{"formula": "BaSrIn2Al2Te8", "sg": "P422", "xc": "WC", "remark": "doubtful: it includes the strain energy of another functional's geometry", "energy of mixing ΔE_mix (reference states: BaInAlTe4 and SrInAlTe4, both in space group P4/nbm) [meV/atom]": 0.500}